| Compound | System | Functional | Remark | E<sub>b</sub> = (E<sub>slab</sub> + n E<sub>atom</sub> − E<sub>cluster</sub>/slab)/n [eV] |
|---|---|---|---|---|
| niobium cluster (n = 6) on a monolayer MoTe<sub>2</sub> support | lowest-lying isomer found, unreacted with the support | HSE06+D3(BJ)//r2SCAN+rVV10 | the same calculation in r2SCAN+rVV10 missed its lab check | 4.46 |
| a 6-atom Sn cluster on monolayer h-BN | lowest form found, unreacted with the surface | rev-vdW-DF2 | the same calculation in r2SCAN+rVV10 missed its lab check; the program warned about an electronic state | 2.75 |
| Re_4 on Si(111) terminated with 1 ML CH<sub>3</sub>, counted as one CH<sub>3</sub> per top Si atom | lowest-lying isomer found, unreacted with the support | HSE06+D3(BJ)//r2SCAN+rVV10 | the same calculation in r2SCAN+rVV10 missed its lab check; may include a change of the surface itself | 2.69 |
| Nb_2 on Ru(0001)-(2×2)-O (0.25 ML, hcp sites) | most stable structure found, including reactions with the surface | DFT (PBEsol) | the same calculation in r2SCAN+rVV10 missed its lab check; it reacts with the surface, and a lower structure may well be missing; the program warned about an electronic state | 8.91 |